Ag$_{16}$Cd$_7$PdSi$_8$Se$_{24}$S$_8$ (space group Cm) was studied in HSEsol, where its calculated electronic band gap equals 0.67 eV.
Within PBEsol, the sodium oxide Na$_2$O$_2$ (space group P-62m) is found to have a calculated electronic band gap of 1.88 eV.
the sodium titanium oxide Na$_2$Ti$_2$O$_5$ (space group C2/m) was studied in HSE06, where its calculated electronic band gap equals 5.09 eV.
the thallium magnesium telluride Tl$_2$Mg$_3$Te$_4$ (space group P-3m1) was studied in HSE06, where its calculated electronic band gap equals 0.00 eV.